DFT results

According to r2SCAN+rVV10 shifted to the HSE06 gap, HgRb2Po [#225] has a coefficient of direct absorption for 589 nm light of 0.00 per μm and a η_max of an ideal 0.5 μm thick solar cell (direct transitions only) of 14.4 %. According to r²SCAN, Mo2Ca3Ba3N8 [#19] has a DOS effective mass m_d* of the conduction band of 2.6 m_0, an effective conduction band density of states (300 K) of 1.1e+20 cm^-3, an energy offset of the second conduction band from the first of 0.00 eV, an effective mass (holes) of 7.4 m_0, a hole density-of-states effective mass of 8.8 m_0 and an effective valence band density of states (300 K) of 6.6e+20 cm^-3. According to r2SCAN shifted to the HSE06 gap, TbKRb2F6 [#14] (remark: 4f levels left out) has a lowest photon energy with direct absorption coefficient α_dir ≥ 1 μm⁻¹ of 8.66 eV, a theoretical absorption edge offset above E_g of 0.07 eV, a lowest photon energy with direct absorption coefficient α_dir ≥ 10 μm⁻¹ of 9.53 eV, a coefficient of direct absorption for 589 nm light of 0.00 per μm and a η_max of an ideal 0.5 μm thick solar cell (direct transitions only) of 0.0 %. At the r²SCAN level, Ba2Pt3AuZn4 [P-4m2] shows an absorption cross section per unit volume of a small sphere in water from 400 to 700 nm of 23 μm²/μm³ and an absorption cross section per unit volume of a small sphere in water from 700 to 1350 nm of 5.0 μm²/μm³. At the r²SCAN level, In2Zn4Sc3 [#12] shows a N_3d(E_F) of Sc in states/(eV·Sc atom) of 1.14, a N_3d(E_F) of Zn in states/(eV·Zn atom) of 0.013, a N_5s(E_F) of In in states/(eV·In atom) of 0.008 and a N_5p(E_F) of In in states/(eV·In atom) of 0.28. According to r²SCAN, Y2ScAs2 [P4/mbm] has a centroid of the occupied As 4p PDOS (E_F = 0) of -3.44 eV. According to r²SCAN, CaTlLiF6 [#102] has an average QTAIM atomic volume of Li of 3.2 Å^3, an average QTAIM atomic volume of Tl of 15.2 Å^3, an average QTAIM atomic volume of Ca of 11.7 Å^3 and an average QTAIM atomic volume of F of 16.1 Å^3. At the r²SCAN level, VMnLa2S6 [#14] shows a charge-current spin polarization P_j of 100 %. According to r²SCAN, RuFeMn2 [#216] has a real part of the dielectric function at 633 nm of 1.1 and an Im(ε) at 633 nm of 27. According to HSE, MnCu2O4 [#141] has a theoretical VBM–CBM gap of 1.39 eV. At the r2SCAN+rVV10 shifted to the HSE06 gap level, lutetium oxybromide [#129] shows a lowest photon energy with direct absorption coefficient α_dir ≥ 1 μm⁻¹ of 5.85 eV, a theoretical absorption edge offset above E_g of 0.35 eV, a lowest photon energy with direct absorption coefficient α_dir ≥ 10 μm⁻¹ of 6.32 eV, a coefficient of direct absorption for 589 nm light of 0.00 per μm and a η_max of an ideal 0.5 μm thick solar cell (direct transitions only) of 0.0 %. According to r²SCAN, Ba2OF2 [Ibam] has an unsigned quadrupole coupling constant (QCC) of O of 1.18 MHz, a highest nuclear quadrupole resonance frequency of oxygen of 0.318 MHz, a V_zz(F) of 1.25 ×10²¹ V/m² and an asymmetry parameter η of the F EFG tensor of 0.48. According to r2SCAN+rVV10, Al2MgSe4 [#82] has a CBM effective mass of 0.41 m_0. According to r²SCAN, In3RhSr3Ge2 [#189] has a stiffness coefficient c11 of 82.9 GPa, a stiffness coefficient c12 of 33.0 GPa, a stiffness coefficient c13 of 44.2 GPa, a stiffness coefficient c33 of 94.9 GPa and a stiffness coefficient c44 of 46.2 GPa. At the r2SCAN+rVV10 shifted to the HSE06 gap level, C12H16CaN12O16Rb2 [#12] shows a lowest photon energy with direct absorption coefficient α_dir ≥ 1 μm⁻¹ of 6.38 eV, a theoretical absorption edge offset above E_g of 0.18 eV, a lowest photon energy with direct absorption coefficient α_dir ≥ 10 μm⁻¹ of 6.46 eV, a coefficient of direct absorption for 589 nm light of 0.00 per μm and a η_max of an ideal 0.5 μm thick solar cell (direct transitions only) of 0.0 %. According to r²SCAN, RuNb2Si2 [#12] has a ħω_p of 2.56 eV, a v_F,rms of 3.21 ×10⁵ m/s, a product of electrical resistivity ρ and carrier mean free path λ of 25.6 ×10⁻¹⁶ Ω m², a lowest free-carrier plasma energy of 2.47 eV, a ħω_p (max) of 2.71 eV and a ρλ product along the best axis of 22.6 ×10⁻¹⁶ Ω m². At the r²SCAN level, Li5PSe4F2 [#38] shows an effective mass of electrons along the crystallographic a axis of 0.32 m_0, an effective electron mass in the b direction of 0.64 m_0 and a m_e* along c of 2.5 m_0. At the r2SCAN+rVV10 level, Cd2Cs2S3 [#12] shows a mean Bader charge on cesium atoms of 0.80 e, a mean Bader charge on cadmium atoms of 0.87 e and a mean Bader charge on sulfur atoms of -1.11 e. At the r2SCAN+rVV10 level, C8H18MnN16O6 [#2] shows a stiffness coefficient c24 of 0.7 GPa, a stiffness coefficient c25 of -2.1 GPa, a stiffness coefficient c26 of 0.6 GPa, a stiffness coefficient c34 of 1.8 GPa, a stiffness coefficient c35 of -8.0 GPa and a stiffness coefficient c36 of 1.2 GPa. At the r²SCAN level, CuCaSrGeSi2 [#69] shows an avg. Im ε_inter for λ from 800 to 2500 nm of 13. At the r²SCAN level, HfZrNiRh [F-43m] shows a perceptual lightness L* of 70, a colour parameter a* of 9, a color parameter b* of 4 and a CIELAB chroma of 10. According to r²SCAN, Ga2ScY3 [#72] has a m(Sc) of 0.44 μ_B and a m(Ga) of -0.04 μ_B. At the r²SCAN level, SnHg2SiP4 [#82] shows a stiffness coefficient c11 of 108 GPa, a stiffness coefficient c12 of 54.9 GPa, a stiffness coefficient c13 of 59.2 GPa, a stiffness coefficient c33 of 103 GPa, a stiffness coefficient c44 of 50.3 GPa and a stiffness coefficient c66 of 48.9 GPa. According to r2SCAN+U+rVV10, VHgSbCl6 [#149] has an unsigned quadrupole coupling constant (QCC) of Sb of 30.0 MHz, a highest nuclear quadrupole resonance frequency of antimony of 9.00 MHz, a V_zz(Cl) of -10.8 ×10²¹ V/m², an asymmetry parameter η of the Cl EFG tensor of 0.48, an unsigned quadrupole coupling constant (QCC) of Cl of 21.4 MHz and a highest nuclear quadrupole resonance frequency of chlorine of 11.1 MHz.